First-principles data

monoclinic HfO$_{2}$, point defect H$_\text{O}$, threefold O site, charge -1, H relaxed off the site, no free-carrier scattering, 1e20 defects/cm³, averaged over directions | HSE06 (partly with r²SCAN force constants) + T-matrix and Boltzmann transport (remark: the same calculation in r2SCAN missed its lab check on dopants that give free carriers; the defect's scattering is probably a little low; the change in the bonds probably reaches beyond the atoms calculated; the host's anharmonic force constants fit less well than usual; rough, as an atom is too loosely held to be harmonic) | relative reduction in κ$_{ph}$ (300 K): 25 % | thermal resistivity increment ΔW (300 K): 26 m K/kW
monoclinic (P21/c) Hf0.5Zr0.5O2 with La on 6.25% of the cation sites and compensating vacancies on 1.56% of the O sites, clamped to the polar phase's (111) plane at +3% biaxial strain, in its own lowest orientation, one quasi-random Hf15Zr15La2O63 cell | r²SCAN+rVV10 | Z*(La), mean: 4.32 e | Z*(Hf), mean: 5.17 e | Z*(Zr), mean: 5.24 e | Z*(O), mean: -2.62 e
Al(NMe2)3 adsorbed on bare NiAl(110), coverage 1.08 per nm², intact | vdW-DF2 | shortest adsorbate–surface Al–Ni distance: 2.44 angstrom
the first transition state in the aqueous cleavage of the Si-C bond of Si(OH)F2-CH3 (a cluster model of a low-k organosilicate) by HF2⁻, 3 further explicit waters, etchant at 1 mol/L, associative path; at this point: Si-F forms | B3LYP-D4/C-PCM | Si–C(leaving group) distance: 1.850 angstrom | magnitude of the imaginary vibrational frequency: 129 1/cm | Si-F distance (forming bond): 2.174 angstrom | angle between the incoming and leaving groups at the reaction center: 83 deg
single Cu adatom on a 2-ML pseudomorphic Ni film on Cu(111) | PBEsol (remark: not checked against measurements; the added element's arrangement is assumed) | E$_{d}$ (hopping, easiest direction): 0.070 eV
reaction of [WOF(OH)$_{2}$(H$_{2}$O)$_{2}$] with HF in water to give [WOF$_{2}$(OH)(H$_{2}$O)$_{2}$] and H$_{2}$O | ωB97M-V/SMD//B3LYP-D4 with no outer waters (remark: not checked against measurements, and ωB97M-V/SMD's mean absolute error on binding constants is 8.1 log units) | log10(K$_{eq}$) at T = 25 °C: 5.7 | ΔG°_rxn(25 °C): -32.4 kJ/mol
InGaZnO$_{4}$ (amorphous, quench rate = 3 K/ps), Ga atom (bonded to 4 O; to 5 O without the defect; 2.58 Å from the defect) at an O vacancy (charge +2; the missing O was bonded to 2 In, 1 Ga and 1 Zn; nearest metals Zn at 2.0 Å, In at 2.4 Å, Ga at 2.6 Å, In at 2.8 Å and Zn at 3.2 Å) | LAK on r²SCAN geometries (remark: such values missed their lab check; a learned potential made the glass) | NQCC C_Q for Ga-71: 27.5 MHz
a (101) superlattice of rutile TiO2 and HfO2, 1 and 1 cation planes in turn, stress-free, space group Pc, the ideal rutile cell's axes | PBEsol on r²SCAN+rVV10 geometries (remark: not checked against measurements) | site-averaged aa component of the Ti Born effective charge tensor: 5.62 e | ⟨Z*$_{bb}$⟩ of Ti: 5.86 e | mean cc component of the Born effective charge tensor of Ti: 6.38 e | site-averaged aa component of the Hf Born effective charge tensor: 5.37 e | ⟨Z*$_{bb}$⟩ of Hf: 5.53 e | mean cc component of the Born effective charge tensor of Hf: 6.94 e